Calculated properties

crystal, symmetry, functional, result
Ge₃Nb₅, P6₃/mcm, DFT-r2SCAN, formation energy -0.48 eV/atom
MnNiS₄V, Imma, DFT-r2SCAN, average net Bader charge per Ni atom 0.67 e; average net Bader charge per Mn atom 1.31 e; average net Bader charge per V atom 1.53 e; average net Bader charge per S atom -0.88 e